- FeIr6Pt (P4/mmm), neutral Pt vacancy, 32-atom cell: DFT (LDA) DOS near EF (about ±0.4 eV) 1.206 states/eV per atom, spin polarization ratio near the Fermi energy 11.36 %, highest spin magnetic moment among all atomic sites 2.211 μB
- Al7Ni2Co5 (P-1), Vac_Ni^{0} defect, supercell of 28 atoms: DFT (r2SCAN) (remark: doubtful) DOS near EF (about ±0.4 eV) 0.328 states/eV per atom, spin polarization ratio near the Fermi energy 7.88 %, total magnetic moment per cell 2.088 μB, highest spin magnetic moment among all atomic sites 0.974 μB
- Au3NbZr4 (P4/mmm), Cd_Au defect (8-fold site), 1 out of 12: r²SCAN-L DOS near EF (about ±0.4 eV) 1.142 states/eV per atom
- Fe5Co6Ga (Immm), neutral Fe vacancy (site 1 of 3), 24-atom cell: DFT (r2SCAN) DOS near EF (about ±0.4 eV) 0.509 states/eV per atom, spin polarization ratio near the Fermi energy -39.22 %, total magnetic moment per cell 44.46 μB, highest spin magnetic moment among all atomic sites 3.002 μB
- MgY4Ag5 (P4/mmm): rMS-RPBEl DOS near EF (about ±0.4 eV) 0.665 states/eV per atom
- Cu4PtTi (F-43m), Hf_Ti defect, 1 out of 4: HISS DOS near EF (about ±0.4 eV) 0.300 states/eV per atom
- AlPd9Ti2 (P4/mmm), Ga_Al defect, 1 out of 4: r²SCAN+SOC DOS near EF (about ±0.4 eV) 0.439 states/eV per atom
- full-Heusler FeCo2Si, Sb_Co defect, 1 out of 16: DFT (PBEsol) DOS near EF (about ±0.4 eV) 1.096 states/eV per atom, spin polarization ratio near the Fermi energy -65.82 %, highest spin magnetic moment among all atomic sites 2.697 μB